DFT results

| formula | symmetry | case | functional | average first-shell bond length around the S site [angstrom] |
|---|---|---|---|---|
| InAu2AsS4 | No. 1 | in the unit cell of InAu2AsSe4 | DFT-PBEsol | 2.514 |
| SrGa4S7 | No. 15 | - | DFT-r2SCAN | 2.281 |